At the MACE-MPA-0 (machine-learned potential) level, In2Al2SbAs3 (P-4m2) (-1.5% uniaxial strain along [001]) shows an energy relative to the unstrained cell of 0.784 meV/atom and a uniaxial stress, positive in tension of -0.592 GPa. According to PET-OMAD-S (machine-learned potential), Zn2YGe (P4/mmm) (+2.4% biaxial strain in the (001) plane, other dimensions held) has an energy relative to the unstrained cell of 12.49 meV/atom and a mean in-plane stress, positive in tension of 4.356 GPa.